Calculated properties

| formula | space group | functional | enthalpy of formation [eV/atom] | measured |
|---|---|---|---|---|
| TiIrGa | P-62m | r²SCAN | -0.86 | - |
| 1T-SiTe<sub>2</sub> | - | r2SCAN+D4 | 0.04 | - |
| trigonal CuLuSe<sub>2</sub> | P3m1, no. 156 | HSE06 | -1.39 | - |
| orthorhombic PSiZr | Pnma, no. 62 | PBEsol | -0.92 | - |
| orthorhombic BaO<sub>3</sub>Zr | Imma, no. 74 | r²SCAN | -3.60 | BaO3Zr (Pm-3m): formation enthalpy = -1779.5 kJ/mol (298 K) |
| fluorite-type BiO<sub>2</sub> | - | r²SCAN | -0.91 | - |
| hexagonal K<sub>2</sub>O | P-62m, no. 189 | HSE06+D3 | -1.16 | K2O (Fm-3m): formation enthalpy = -361.5 kJ/mol, or -1.249 eV/atom (298 K) |
| trigonal BiO<sub>6</sub>SbTi | P312, no. 149 | r²SCAN | -2.09 | - |
| trigonal Ni<sub>2</sub>Si<sub>3</sub> | P-3m1, no. 164 | r²SCAN | -0.20 | - |
| cubic CaGaPd<sub>2</sub> | Fm-3m, no. 225 | r²SCAN | -0.61 | - |
| tetragonal Hg<sub>4</sub>Pd<sub>5</sub>Sb | P4/mmm, no. 123 | PBEsol | -0.26 | - |
| cubic Ir<sub>2</sub>LuSc | Fm-3m, no. 225 | r²SCAN | -1.04 | - |
| Tl3PS4 | I-43m | r2SCAN+rVV10 | -0.46 | - |
| orthorhombic ordered Zr<sub>0.5</sub>Ti<sub>0.5</sub>NiH<sub>3</sub> | Amm2, no. 38 | r2SCAN+rVV10 | -0.43 | - |
| tetragonal CaGeSb<sub>2</sub> | P4/mmm, no. 123 | r²SCAN | -0.29 | - |
| tetragonal Cl<sub>4</sub>Po | I4<sub>1</sub>/amd, no. 141 | r2SCAN+rVV10 | -0.86 | - |
| tetragonal CoNSc | P4/mmm, no. 123 | PBEsol | -1.07 | - |
| monoclinic Cd<sub>2</sub>O<sub>6</sub>Rb<sub>2</sub>Te | C2/m, no. 12 | r²SCAN | -1.46 | - |
| tetragonal FrO<sub>6</sub>TaU | P4<sub>1</sub>22, no. 91 | r²SCAN | -3.08 | - |
| hexagonal C<sub>2</sub>CaCr | P6<sub>3</sub>/mmc, no. 194 | PBE | 0.00 | - |
| monoclinic Br<sub>2</sub>FGeK | P2<sub>1</sub>/m, no. 11 | r2SCAN+rVV10 | -1.62 | - |
| monoclinic P<sub>4</sub>Pd | P2<sub>1</sub>/c, no. 14 | r²SCAN | -0.25 | - |
| CaTiO2 | P-6m2 | r²SCAN | -2.83 | - |
| TlAcTe2 | P63/mmc | r2SCAN+rVV10 | -1.31 | - |
| cubic GaIrMo | F-43m, no. 216 | vdW-DF-cx | -0.17 | - |
| Sc2Sn7 | I-4m2 | r²SCAN | -0.27 | - |
| YPdIn2 | Cmcm | PBEsol | -0.71 | - |
| ScOI | P4/nmm | HSE06+D3 | -2.75 | - |
| hexagonal TeTl<sub>2</sub> | P6<sub>3</sub>/mmc, no. 194 | r2SCAN+rVV10 | -0.27 | TeTl2 (C2/c): formation enthalpy = -19.2 kcal/mol (298 K) |
| BaCoP2 | Cmcm | r²SCAN | -0.82 | - |
| tetragonal Mn<sub>2</sub>NaSbSe | P4mm, no. 99 | r²SCAN | -0.68 | - |
| rhombohedral Cr<sub>2</sub>S<sub>3</sub> | R-3c, no. 167 | r2SCAN+rVV10 | -1.05 | Cr2S3 (phase not stated): formation enthalpy = -432.3 kJ/mol (298.15 K) |